{"compound": "gaseous [(GaBr3)2]⁻", "system": "doublet, rearranged, anion of: gallium tribromide dimer", "method": "ωB97X-D3(BJ)", "Hirshfeld atomic charge of each Ga [e]": 0.21, "Hirshfeld atomic charge of each Br [e]": -0.24, "Hirshfeld spin population per Ga atom": 0.26, "Hirshfeld spin population per Br atom": 0.08}